Computed values

C16H24Cl2N2O4 (space group P-1) (+2% biaxial strain in the (001) plane) was studied in r2SCAN+D3(BJ), where its computed minimum direct band gap equals 1.842 eV.
Y12InSn3 (space group P4/mmm) was studied in r2SCAN, where its DOS within ~0.4 eV of E$_{F}$ equals 1.301 states/eV per atom.
Within r2SCAN, Sr$_{2}$ZrPbO$_{6}$ (space group R3) (remark: doubtful) is found to have a heat of formation of -2.8 eV/atom.
Mg$_{7}$S$_{5}$Se$_{2}$ (space group R$\bar{3}$m) (-2.4% biaxial strain in the (0001) plane, other dimensions held) was studied in PBEsol, where its electron effective mass m* equals 0.33 m0.
Within SevenNet-l3i5 (machine-learned potential), MnFePtNi$_{9}$ (space group P4mm) (-2.4% biaxial strain in the (001) plane) is found to have a V/N of 11 A^3/atom.
Within PBEsol, VFeIrNi (space group Pmmm) (-1% biaxial strain in the (001) plane) (remark: doubtful) is found to have a magnetic moment of 0.4 μ_B/atom.
Hf$_{2}$NbS$_{5}$Te (space group Cm) (-0.5% uniaxial strain along [100]) was studied in r2SCAN+D3(BJ), where its lattice parameter a equals 18.56 Å, its unit-cell edge length b equals 3.573 Å, its c-axis lattice parameter equals 6.149 Å, its calculated density equals 6.011 g cm⁻³, its mean nearest-neighbor separation equals 2.533 Å and its min. S–1NN distance equals 2.481 Å.
Within PBEsol, Ru$_{3}$PdGa$_{4}$ (space group R$\bar{3}$m) is found to have a DOS within ~0.2 eV of E$_{F}$ of 0.329 states/eV per atom.
Within r2SCAN, MnFe3 (space group P-6m2) is found to have a computed bandgap of 0.0 eV.
Within HSE06+D3(BJ), C$_{7}$H$_{3}$ClN$_{2}$O$_{2}$ (space group P$\bar{1}$) (at 1.5 GPa) is found to have a computed bandgap of 3.8 eV.
SrSc$_{2}$HfO$_{6}$ (space group R$\bar{3}$) was studied in LAK, where its heat of formation equals -3.7 eV/atom.
Y$_{2}$AuPd$_{3}$ (space group P4mm) (+1.5% uniaxial strain along [100]) was studied in r2SCAN (remark: doubtful), where its DOS within ~0.2 eV of E$_{F}$ equals 0.387 states/eV per atom.
Within MACE-MPA-0 (machine-learned potential), Li$_{3}$MoO$_{3}$H$_{3}$ (space group R3) (remark: doubtful: it relaxed to a cell whose proportions differ from the given one's by over 8%) is found to have a V/N of 11 A^3/atom.
BaSr$_{3}$O$_{8}$ (space group Fmmm) was studied in HSE06, where its V/N equals 16 A^3/atom.
Os$_{2}$Ir (space group C2/m) was studied in r2SCAN, where its computed bandgap equals 0.0 eV.
Fe$_{4}$IrNiGe$_{2}$ (space group P$\bar{4}$m2) was studied in MACE-MPA-0 (machine-learned potential) (remark: doubtful: it relaxed to a cell whose proportions differ from the given one's by over 8%), where its frequency of the lowest Γ-point optical mode (negative values denote imaginary frequencies) equals 66.03 1/cm.
Within BLYP+D3(BJ), Li4Sr4Bi3Sb (space group I4mm) is found to have a computed bandgap of 0.9 eV.
C2N2 (space group Pbca) (+2% biaxial strain in the (001) plane) was studied in HSEsol, where its computed minimum direct band gap equals 6.232 eV.
Nb$_{3}$Ti$_{4}$Ge$_{4}$ (space group Immm) was studied in N12 (remark: doubtful: it includes the strain energy of another functional's geometry), where its heat of formation equals -0.6 eV/atom.
Within WC, NbRu3 (space group I4/mmm) (remark: doubtful: it includes the strain energy of another functional's geometry) is found to have a heat of formation of -0.1 eV/atom.
WMo$_{2}$Te$_{6}$ (space group C2/m) (+2.4% biaxial strain in the (001) plane, other dimensions held) was studied in r2SCAN+rVV10, where its computed bandgap equals 0.0 eV.
Within r2SCAN-L, InGa$_{2}$Sb$_{3}$N$_{6}$ (space group Amm2) is found to have a DOS within ~0.4 eV of E$_{F}$ of 0.169 states/eV per atom.
Zr$_{4}$MoIr$_{3}$ (space group I4/mmm) was studied in HSE06 (remark: doubtful: it includes the strain energy of another functional's geometry), where its heat of formation equals -0.8 eV/atom.
Within GFN1-xTB (tight binding), W$_{4}$PdGaS$_{8}$ (space group F$\bar{4}$3m) is found to have an aggregate compressional wave velocity V$_{P}$ of 4.246 km/s, an isotropic aggregate V$_{S}$ of 1.335 km/s and a Debye temperature from elastic constants of 169.4 K.